Simulation summary

Compound & Space group & System & Method & Remark & Result \\
\hline
alpha-alumina & - & Ga_{Al}–V_{O}, charge +1, spin 1/2, about C1 symmetry, nucleus: O with 3 Al at 1.84 to 1.97 Å and 1 Ga at 1.90 Å, 1.9 Å from the atom with the most spin & r²SCAN on HSE06 geometries & this charge is never the stable one & quadrupole coupling eQVzz/h of ¹⁷O 2.84 MHz; net spin on the atom (in its Voronoi cell) 0.033 electrons \\
ZnInGaO4 & R3m & As on Zn's site, ordered model, charge +3, no free-carrier scattering, 1e20 defects/cm³ & HSE06 (partly with r²SCAN force constants) + T-matrix and Boltzmann transport & the same calculation in r2SCAN missed its lab check on dopants that give free carriers; the real, disordered material conducts heat much less well & mean phonon-defect scattering rate from the mass change alone (1.5 THz) 0.012 ns⁻¹; mean phonon-defect scattering rate from the mass change alone (4 THz) 3.3 ns⁻¹ \\